First-principles data

a-C–H (75 at.% C and 25 at.% H, ρ = 2.478 g/cm³); r2SCAN+rVV10 (remark: a learned potential made the glass); harmonic phonon specific heat at 500 K 1.41 J g⁻¹ K⁻¹; harmonic phonon specific heat at 600 K 1.63 J g⁻¹ K⁻¹
Fe56Co19B15W10 metallic glass; r²SCAN (remark: a learned potential made the glass); harmonic phonon specific heat at 500 K 0.379 J g⁻¹ K⁻¹; harmonic phonon specific heat at 600 K 0.385 J g⁻¹ K⁻¹
Co72Ta12B11Fe5 metallic glass; r²SCAN (remark: a learned potential made the glass); harmonic phonon specific heat at 500 K 0.350 J g⁻¹ K⁻¹; harmonic phonon specific heat at 600 K 0.355 J g⁻¹ K⁻¹
amorphous Ge41Si25Se29S5; r2SCAN+rVV10 (remark: a learned potential made the glass); harmonic phonon specific heat at 100 K 0.230 J g⁻¹ K⁻¹; harmonic phonon specific heat at 150 K 0.293 J g⁻¹ K⁻¹; harmonic phonon specific heat at 200 K 0.331 J g⁻¹ K⁻¹; harmonic phonon specific heat at 250 K 0.353 J g⁻¹ K⁻¹; harmonic phonon specific heat at room temperature 0.367 J g⁻¹ K⁻¹; harmonic phonon specific heat at 400 K 0.383 J g⁻¹ K⁻¹
a-La0.4O0.6; r2SCAN+rVV10 (remark: a learned potential made the glass); harmonic phonon specific heat at 500 K 0.363 J g⁻¹ K⁻¹; harmonic phonon specific heat at 600 K 0.368 J g⁻¹ K⁻¹
amorphous Ta73Hf19Nb8 oxide; r2SCAN+rVV10 (remark: a learned potential made the glass); harmonic phonon specific heat at 500 K 0.353 J g⁻¹ K⁻¹; harmonic phonon specific heat at 600 K 0.366 J g⁻¹ K⁻¹
amorphous Al68P14Si11B7 oxide; r2SCAN+rVV10 (remark: a learned potential made the glass); harmonic phonon specific heat at 100 K 0.248 J g⁻¹ K⁻¹; harmonic phonon specific heat at 150 K 0.412 J g⁻¹ K⁻¹; harmonic phonon specific heat at 200 K 0.555 J g⁻¹ K⁻¹; harmonic phonon specific heat at 250 K 0.674 J g⁻¹ K⁻¹; harmonic phonon specific heat at room temperature 0.771 J g⁻¹ K⁻¹; harmonic phonon specific heat at 400 K 0.913 J g⁻¹ K⁻¹
a-Si0.57H0.43 (ρ = 1.706 g/cm³); r2SCAN+rVV10 (remark: a learned potential made the glass); harmonic phonon specific heat at 500 K 1.15 J g⁻¹ K⁻¹; harmonic phonon specific heat at 600 K 1.21 J g⁻¹ K⁻¹